Crystal & Symmetry & System & Functional & Remark & Energy of formation [eV per atom] \\
\hline
ScGaO$_3$ & C2/m, monoclinic & - & GGA-PBEsol & doubtful: it includes the strain energy of another functional's geometry & -2.73 \\
ordered Si$_{1.5}$Ge$_{0.5}$C & P3m1, trigonal & - & GGA-PBEsol & - & 0.41 \\
In$_2$GaAsSb$_2$ & P3m1, trigonal & - & GGA-PBE & - & -0.17 \\
TiTaGe$_2$Si$_2$ & C2, monoclinic & - & PET-OMAD-S (machine-learned potential) & - & -0.51 \\
Co$_3$AlFe$_2$ & P-3m1, trigonal & - & GGA-PBEsol & - & -0.24 \\
YGa$_2$Sc$_9$N$_{12}$ & C2/m, monoclinic & - & MACE-MPA-0+D3(BJ) (machine-learned potential) & - & -1.73 \\
zincblende Sn$_{0.5}$Ge$_{0.5}$ & - & - & PET-MAD-S 1.6 (machine-learned potential) & - & 0.02 \\
Ge$_2$BiSb$_3$Te$_8$ & Pm, monoclinic & 2D slab, 1 layer & PET-MAD-S 1.6 (machine-learned potential) & doubtful: it includes the strain energy of another functional's geometry & -0.11 \\